Calculations on monoclinic ordered GeS1.75Te0.25 (space group Pm) with HSE06+D3(BJ) yield an E_f of -0.32 eV atom⁻¹.
With PBEsol, we obtain for tetragonal In3AsSb2 (space group P-4m2) an E_f of -0.09 eV atom⁻¹.
With PBEsol, we obtain for NbRu3 (space group I4/mmm) an E_f of -0.07 eV atom⁻¹.
Calculations on WAg2Ni (space group P4/mmm) with PET-OMat-S (machine-learned potential) yield an E_f of 0.78 eV atom⁻¹.
With HSE06, we obtain for tetragonal CaCu2Ag2 (space group I4/mmm) (remark: doubtful: it includes the strain energy of another functional's geometry) an E_f of -0.05 eV atom⁻¹.
Calculations on hexagonal SrCuSi (space group P63/mmc) with r2SCAN+SOC yield an E_f of -0.39 eV atom⁻¹.
Calculations on tetragonal PbCaF4 (space group P4/mmm) with r2SCAN yield an E_f of -3.40 eV atom⁻¹.
Calculations on orthorhombic Pb7ZnTe8 (space group Pmmm) with HSE06 yield an E_f of -0.42 eV atom⁻¹.